Calculated properties

We ran r2SCAN+rVV10 on InSn2Te3 (P-3m1) and found that its elastic constant (C11) is 72.7 GPa, its elastic constant (C12) is 30.0 GPa, its elastic constant (C13) is 38.5 GPa, its elastic constant (C33) is 64.9 GPa, its elastic constant (C44) is 35.3 GPa and its elastic constant (C14) is 15.0 GPa. When C26H24CoN2O12 (P-1) is calculated with r2SCAN+rVV10, the quadrupole coupling size (Co) is 119 MHz and the highest NQR line (Co) is 23.3 MHz. When orthorhombic La$_{2}$Sn$_{3}$Bi$_{3}$ (Pmmm, No. 47) is calculated with r2SCAN+rVV10, the nearest neighbours (Sn–Sn) is 3.32 Å, the nearest neighbours (La–Bi) is 3.37 Å and the nearest neighbours (Sn–Bi) is 3.41 Å. When trigonal YGa$_{3}$Al$_{2}$ (P-3m1, No. 164) is calculated with r2SCAN, the nearest neighbours (Ga–Al) is 2.63 Å and the nearest neighbours (Y–Ga) is 3.07 Å. When monoclinic Na$_{3}$Np$_{2}$SbTe$_{6}$ (C2/m, No. 12) is calculated with r2SCAN+rVV10 shifted to the HSE06 gap, the calculated onset above band gap is 0.04 eV, the onset of direct absorption at 10 per μm is 2.10 eV and the efficiency of an ideal solar cell 0.5 μm thick by direct absorption is 22.9 %. When tetragonal FrPbCl$_{3}$ (P4/mbm, No. 127) is calculated with r2SCAN+rVV10, the energy of formation is -1.8 eV/atom. We ran r2SCAN on La3RuSn2 (Pnma) and found that its mean Bader basin volume (La) is 26.3 Å³, its mean Bader basin volume (Ru) is 25.7 Å³ and its mean Bader basin volume (Sn) is 38.4 Å³. We ran r2SCAN on tetragonal Ca$_{2}$Pd$_{3}$AgAs$_{4}$ (P-4m2, No. 115) and found that its states at the Fermi level per eV per atom of its element (Ca 3d) is 0.13, its states at the Fermi level per eV per atom of its element (Pd 4d) is 0.24, its states at the Fermi level per eV per atom of its element (Ag 4d) is 0.080, its states at the Fermi level per eV per atom of its element (As 4s) is 0.032 and its states at the Fermi level per eV per atom of its element (As 4p) is 0.32. When Y4Ru2In5 (P2/m) is calculated with r2SCAN, the states at the Fermi level is 0.66 per eV per atom. We ran r2SCAN on the 119Sn Mössbauer spectrum of Sc2Au4ZnSn (R-3m) and found that its isomer shift against CaSnO3 or SnO2 (Sn) is 1.80 mm/s, its quadrupole splitting (Sn) is -0.18 mm/s, its field gradient Vzz (Sn) is 2.20 ×10²¹ V/m² and its field gradient's asymmetry (Sn) is 0.00. When Mg3Ni4Ga (I4/mmm) is calculated with r2SCAN, the plasma frequency is 5.76 eV, the rms Fermi velocity is 6.09 ×10⁵ m/s, the resistivity times mean free path is 10.8 ×10⁻¹⁶ Ω m², the lowest plasma frequency is 5.73 eV, the highest plasma frequency is 5.78 eV and the resistivity times mean free path along best axis is 10.8 ×10⁻¹⁶ Ω m². When Mn3B7O13Cl (F-43c) is calculated with r2SCAN+U shifted to the HSE06 gap, the onset of direct absorption at 10 per μm is 6.94 eV, the direct absorption at 589 nm is 0.00 per μm and the efficiency of an ideal solar cell 0.5 μm thick by direct absorption is 0.0 %. When tetragonal RbIF$_{8}$ (P4/nmm, No. 129) is calculated with r2SCAN, the field gradient Vzz (Rb) is 3.32 ×10²¹ V/m², the field gradient's asymmetry (Rb) is 0.00, the quadrupole coupling size (Rb) is 10.7 MHz, the highest NQR line (Rb) is 5.36 MHz, the field gradient Vzz (I) is 3.08 ×10²¹ V/m² and the field gradient's asymmetry (I) is 0.00. We ran r2SCAN+rVV10 on monoclinic Ag$_{2}$PdBr$_{8}$ (C2/m, No. 12) and found that its field gradient Vzz (Ag) is 9.77 ×10²¹ V/m² and its field gradient's asymmetry (Ag) is 0.55. We ran r2SCAN+rVV10 on monoclinic Cs$_{2}$Y$_{2}$NpSe$_{6}$ (C2/m, No. 12) and found that its energy above hull is 0.0 meV/atom, its cohesive energy is 4.79 eV/atom, its density is 5.05 g/cm³ and its formation energy with spin-orbit coupling is -1.934 eV/atom. When cubic Cs$_{2}$RbAuF$_{6}$ (Fm-3m, No. 225) is calculated with r2SCAN, the energy of formation is -2.3 eV/atom.